Calculated properties

Formula, Space group, System, Functional, Work function [eV]
hexagonal Zr6SiSb2, P-62m, "(10-10) slab, 13.0 Å film", vdW-DF2, 3.38
orthorhombic SnWS3Se, Imm2, "(110) slab, 15.3 Å film", r2SCAN+SOC, 5.58